ordered RbBr$_{0.5}$Cl$_{2.5}$ (space group R-3m), (01-18) slab; r²SCAN+rVV10; surface energy σ: 0.23 J/m^2
In$_{2}$GeTe (space group I-42d); r²SCAN+rVV10; bulk elastic modulus: 45 GPa
KTaWO$_{6}$ (space group P3); r²SCANh; calculated band gap: 5.20 eV
Cs$_{3}$AgZnGaSb$_{3}$ (space group P-6); r²SCAN+rVV10; ΔH$_{f}$: -0.47 eV atom⁻¹
AgCu2VSe4 (space group P-42m); HSE06; calculated band gap: 1.62 eV
NiCu$_{2}$Al$_{6}$ (space group I4/mmm), (100) slab, non-spin-polarized; r²SCAN; work function: 4.54 eV
ordered RuSe$_{1.5}$S$_{0.5}$ (space group R-3), temperature: 300; Boltzmann equation in r²SCAN+rVV10; mean phonon thermal conductivity κ$_{ph}$ at 300 K calculated using r2SCAN with van der Waals corrections: 13.7 W/mK; smallest principal value of the lattice thermal conductivity tensor at 300 K from the Boltzmann transport equation with r²SCAN: 12.61 W/mK; ratio of largest to smallest principal lattice thermal conductivity at 300 K from the phonon Boltzmann equation at the r²SCAN level: 1.27; r2SCAN BTE mode-averaged phonon linewidth normalized by frequency at 300 K: 0.42 %; proportion of κ$_{L}$ due to wave-like phonon tunnelling at 300 K (Boltzmann equation, r2SCAN): 1.71 %
NaCu$_{2}$SiS$_{2}$F$_{3}$ (space group P-4); HSE06; ΔH$_{f}$: -1.78 eV atom⁻¹
Li$_{4}$Mo$_{3}$CrSi$_{4}$B$_{4}$P$_{16}$ (space group R3m); HSE06; crystallographic density D$_{x}$: 3.47 g cm⁻³; E$_{compound}$ − E$_{competing}$ phases: 147 meV/atom
TlInF$_{6}$ (space group R-3); HSE06 with spin-orbit coupling where it matters; effective mass of electrons: 0.53 m_0
In$_{6}$AsP$_{5}$ (space group P31m); G0W0@r²SCAN (with r²SCAN's spin-orbit coupling added); calculated minimum direct band gap (G0W0+SOC): 1.28 eV; calculated E$_{g}$,dir − E$_{g}$ (G0W0+SOC): 0.00 eV
BaGa$_{4}$Te$_{7}$ (space group Pmn2$_{1}$); HSE06; calculated smallest direct gap: 1.84 eV